## C [Fd-3m], Au on C's site, charge +2, spin 1/2, about C3v symmetry, nucleus: C with 3 C at 1.50 Å and 1 Au at 1.89 Å, with the most spin
DFT-HSE06 results
¹³C hyperfine A-tensor eigenvalue closest to zero: 15.3 MHz
¹³C hyperfine tensor eigenvalue with the second-largest absolute value: 15.3 MHz
¹³C hyperfine principal value Azz (largest in magnitude): 171 MHz
core-polarization contribution to the ¹³C isotropic hyperfine coupling constant: -63.3 MHz

## amorphous In-Zn oxide (In:Zn = 1:1), In atom (bonded to 6 O; 3.81 Å from the defect) at an O vacancy with one H 4.2 Å away (charge +1; as H on metal; the missing O was bonded to 3 In and 1 Zn; the metals nearest to the vacant site are In at 2.0 Å, In at 2.3 Å, In at 2.5 Å, Zn at 2.6 Å and Zn at 2.6 Å)
HSE06 on r²SCAN geometries results
remark: such values missed their lab check, which had only other elements; a learned potential made the glass
indium-115 quadrupolar coupling C_Q: -100 MHz

## alpha-gallium mononitride, complex formed by Sn incorporated on the Ga sublattice and interstitial H, net spin moment: 1 μB for charge +1, 0 μB for charge 0, metastable defect configuration for charge +1
DD-r²SCAN results
remark: one charge is never the lowest (negative U); such values missed their lab check
spectral width of the emission at T = 0 K (e⁻ capture, initial q = +1): 0.59 eV
luminescence band width at 0 K for capture of a hole by the defect with charge 0: 0.42 eV

## reaction AlCl3* → AlCl2* + Cl* on Al-terminated RuAl(100) precovered with 1.9 chd per nm², 1.61 nm² cell, chd: 1,3-cyclohexadiene
RPBE//rev-vdW-DF2 results
remark: the saddle has no imaginary mode on a rigid slab; the clean surface's cell may differ in width; the clean surface's value is doubtful
transition-state destabilization relative to the clean surface, both energies referenced to the gas (positive = less stable): 0.33 eV

## Na2Si2O5 (amorphous), reaction Na-O + H2 → Na-H + H-O of one molecule with one Na-O bond, at one 2.34 Å bond picked for a low transition state and for a low product, with the attacked Na bonded to 4 O, and the leaving O to 1 Si and 3 Na at angles of 101°, 104° and 135° to the bond
r²SCAN+rVV10 results
remark: not checked against measurements; a learned potential made the glass; the search is unsure in glasses with a metal
energy of the pre-reaction complex relative to the gas-phase molecule and the bare glass: -0.14 eV

## freestanding Hf0.5Zr0.5O2 membrane with (101) faces and 6 cation layers, derived from the tetragonal P42/nmc polymorph, indexed on a 3.6 × 3.6 × 5.2 Å cell, Hf and Zr in alternate planes, 1×2 cell, bare, doped with 1 Si for Hf per 90 Å² cell, dopants in the second cation layer at the face with the lower vacuum level before doping
r²SCAN on r²SCAN+rVV10 geometries results
remark: the same calculation in r2SCAN+rVV10 missed its lab check
ΔE_seg of Si from the film centre (favourable if < 0): -0.170 eV per Si

## Si4O5N2 on (001)-oriented Si, O atom (bonded to 2 Si at 1.63 to 1.65 Å with an angle of 168°; 5.4 Å from the defect's centre; 0.5 Å into the amorphous Si4O5N2 from the interface) at an N vacancy (charge -1; 1.6 Å into the amorphous Si4O5N2 from the interface) in a stack
r²SCAN ΔSCF on HSE06 geometries results
remark: atoms' shifts narrowly missed their lab check; one small model of the interface
ΔEB(O 1s) referenced to the average line position inside the a-Si4O5N2 layer without the defect: -1.16 eV

## cubic BAs [F-43m], Cr on B's site, net spin 2 μB at charge +1 and 3 μB at charge 0
HSE06 + one-dimensional multiphonon theory results
remark: may be a broken-symmetry spin state; from an extrapolated curve; such values missed their lab check badly, and real capture can be far faster
hole-capture cross section of the 0 charge state at 300 K, direct multiphonon process: 1.8e-14 cm²
hole-capture cross section of the 0 charge state at 150 K, direct multiphonon process: 2e-14 cm²
hole-capture cross section of the 0 charge state at 450 K, direct multiphonon process: 1.5e-14 cm²
hole capture coefficient Cp at 300 K by direct multiphonon capture, initial charge state 0: 3.1e-07 cm³/s
local Arrhenius activation energy of the cross-section for capturing a hole at charge 0, near 300 K: -0.01 eV

## zirconium boride [P6/mmm, hexagonal], Nb diffusion via vacancies, substitutional on the Zr site, paired with V_Zr
DFT-r2SCAN results
remark: this method missed its lab check; may not be converged with the cell's size
diffusion activation energy at constant vacancy concentration: 6.34 eV

## the aqueous equilibrium [Co(H2O)6]²⁺ + C7H3NO4²⁻ ⇌ [Co(C7H3NO4)(H2O)3] + 3 H2O, ligand, in any protonation state: dipicolinate
ωB97M-V/C-PCM//B3LYP-D4 with no outer waters results
remark: the same calculation in ωB97M-V/SMD missed its lab check
log K for binding at 25 °C: 25.4

## Mo(acac)3* → Mo(CH3C(O)CC(CH3)O)(acac)2* + H* step on molybdenum (110) bearing 1.1 adsorbed acetylacetonate per nm², 1.75 nm² cell, acac: acetylacetonate
harmonic transition-state theory on r²SCAN+rVV10//rev-vdW-DF2 results
remark: the same calculation in rev-vdW-DF2 missed its lab check on clean surfaces' barriers; the layer rearranges into a higher form than its reference, and a lower one may exist; the search may have missed a lower arrangement of the layer; may be too fast, as any rise to the separated fragments isn't counted
log10 of the forward rate constant in s⁻¹ at 200 °C: 10.7
log10 of the forward rate constant in s⁻¹ at 300 °C: 11.2
log10 of the forward rate constant in s⁻¹ at 400 °C: 11.6
log10 of the reactive sticking coefficient at 300 °C, neglecting site blocking by the layer: 0.0

## amorphous In-Zn oxide (In:Zn = 1:3), Zn atom (bonded to 4 O; 2.79 Å from the defect) at an O vacancy with one H 3.5 Å away (charge -1; as H on metal; the missing O was bonded to 1 In and 3 Zn; the metals nearest to the vacant site are Zn at 1.5 Å, Zn at 2.0 Å, Zn at 2.1 Å, In at 2.1 Å and In at 3.5 Å)
LAK on r²SCAN geometries results
remark: such values missed their lab check; a learned potential made the glass; it may ionize in a larger cell; metals trap two of the electrons, and in HSE06 such forms are almost never as stable as charge +1
⁶⁷Zn C_Q: 31.1 MHz